- HNEtMe adsorbed on bare Ru(0001), molecular adsorption, coverage 0.99 nm⁻²: rev-vdW-DF2 shortest interfacial N-Ru bond, adsorbate N to substrate Ru 2.25 Å